At the RPBE at r²SCAN's lattice level, a pair made of an interstitial H atom and an interstitial H atom in alpha-quartz GeO2 [P3121, #152] (charge state 0, C2 symmetry) shows a bond length H-H (at the defect) of 0.737 Å.